Calculations on a strontium-on-tin antisite defect (Sr_Sn) in orthorhombic strontium stannate in Pnma with r2SCAN with HSE06 band edges (remark: further charges may be stable) yield an E_ZPL (electron capture, initial charge -1) of 1.98 eV, a reorganisation energy λ for electron capture by a centre of charge -1 of 1.36 eV, an average phonon energy ⟨ħω⟩ for electron trapping at a defect of charge -1 of 52 meV, a lower bound on the Huang–Rhys factor S for electron capture in charge state -1 of 26.3 and a classical NMP barrier (e⁻ capture, initial charge state -1) of 0.07 eV.

With HSE06 hybrid DFT, we obtain for substitutional bromine (Br_C) in cubic diamond (carbon) a ZPL position for hole capture by a center of charge 0 of 3.05 eV, a relaxation energy E_rel (hole capture, initial charge 0) of 0.61 eV, a mean phonon energy ħω for hole capture at q = 0 of 77 meV, a Huang–Rhys factor (lower bound) for hole capture in the 0 charge state of 8.0, a classical barrier for nonradiative hole capture in charge state 0 of 2.44 eV and an Eem (radiative h⁺ capture, initial charge 0) of 2.44 eV.

Calculations on oxygen-site nitrogen (N_O) in strontium beryllium oxide SrBe3O4 in P-62c (on the 6g position, fractional coordinates 0.33, 0, 0) with r2SCAN with HSE06 band edges yield an E_ZPL (electron capture, initial charge 0) of 2.99 eV, a reorganisation energy λ for electron capture by a centre of charge 0 of 1.11 eV, an average phonon energy ⟨ħω⟩ for electron trapping at a defect of charge 0 of 99 meV, a lower bound on the Huang–Rhys factor S for electron capture in charge state 0 of 11.2, a classical NMP barrier (e⁻ capture, initial charge state 0) of 0.80 eV and an emission maximum assuming radiative electron capture by a center of charge 0 of 1.89 eV.

Calculations on a tellurium-on-oxygen antisite defect (Te_O) in LaAgOTe in P4/nmm with r2SCAN with HSE06 band edges (remark: further charges may be stable) yield a ZPL position for hole capture by a center of charge -2 of 1.93 eV, a relaxation energy E_rel (hole capture, initial charge -2) of 0.41 eV, a mean phonon energy ħω for hole capture at q = -2 of 16 meV, a Huang–Rhys factor (lower bound) for hole capture in the -2 charge state of 25.9, a classical barrier for nonradiative hole capture in charge state -2 of 1.41 eV and an Eem (radiative h⁺ capture, initial charge -2) of 1.52 eV.